DFT results

crystal  system  method  remark  result
wurtzite-structure AlN with 25% of its cation sites occupied by Nd  cell relaxed to zero stress, single Al36Nd12N48 SQS, all units switched together via the layered hexagonal phase  HSE06 on r²SCAN+rVV10 geometries  not checked against measurements  polarization reversal barrier 310.7 meV per formula unit
wurtzite-structure AlN with 8.33% of its cation sites occupied by Gd  cell relaxed to zero stress, single Al44Gd4N48 SQS, all units switched together via the layered hexagonal phase  PBEsol  not checked against measurements  polarization reversal barrier 193.2 meV per formula unit; energy of the switched state relative to the initial state, with the dopant sites unchanged 0.6 meV per formula unit
wurtzite AlN with Mg on 4.17% of the cation sites and Zr on 4.17% of the cation sites  stress-free, one quasi-random Al44Mg2Zr2N48 cell, lowest unconstrained path found for polarization reversal in 48 formula units  HSE06 on r²SCAN+rVV10 geometries  not checked against measurements  polarization reversal barrier 83.0 meV per formula unit
o-Hf0.25Zr0.75O2 (Pca2₁, polar) with 3.12% of O sites vacant and uncompensated  cell relaxed to zero stress, single Zr24Hf8O62 SQS, all units switched together through Pbcm, oxygen penetrating the cation planes  HSE06 on r²SCAN+rVV10 geometries  not checked against measurements  polarization reversal barrier 156.9 meV per formula unit
polar orthorhombic HfO2 (space group Pca2_1) with compensating V_O on 3.12% of O sites and Sr on 6.25% of cation sites, the dopants filling adjacent cation planes normal to the b axis in turn  unclamped Hf30Sr2O62 supercell, homogeneous polarization inversion that interconverts the polar and nonpolar layers  r2SCAN  not checked against measurements  polarization reversal barrier 96.8 meV per formula unit; energy of the switched state relative to the initial state, with the dopant sites unchanged 43.8 meV per formula unit; spontaneous polarization P_s (half the switched charge along c) 42.4 μC/cm²
polar orthorhombic (Pca21) HfO2 with Sr on 3.12% of the cation sites and compensating vacancies on 1.56% of the O sites  (001) thin film, in-plane biaxial strain 0%, one Hf31SrO63 quasirandom supercell, homogeneous ferroelectric switching with the path passing through the tetragonal polymorph  HSE06 on r²SCAN+rVV10 geometries  not checked against measurements; the tetragonal structure is distorted  polarization reversal barrier 70.7 meV per formula unit
wurtzite GaN with charge-compensating vacancies on 2.08% of cation sites and 2.08% of N sites  lowest unconstrained ferroelectric switching pathway identified for 48 f.u., Ga47N47 supercell, zero external stress  r2SCAN  not checked against measurements  polarization reversal barrier 98.1 meV per formula unit
polar orthorhombic (Pca21) Hf0.5Zr0.5O2 with Ce on 6.25% of the cation sites  (111) film, +3% biaxial strain, Hf15Zr15Ce2O64 SQS cell, homogeneous polarization switching with polar and spacer layers interchanged  r2SCAN  not checked against measurements  polarization reversal barrier 26.6 meV per formula unit; energy of the switched state relative to the initial state, with the dopant sites unchanged -0.6 meV per formula unit; spontaneous polarization P_s (half the switched charge along c) 36.2 μC/cm²